crystal	symmetry	functional	remark	energy of formation [eV per atom]
DyCo2BC	I4mm, no. 107	DFT (r2SCAN)	-	-0.37
ordered Mg0.75Zn0.25Se0.5Te0.5	Pmm2, no. 25	DFT-LDA	doubtful: it includes the strain energy of another functional's geometry	-0.87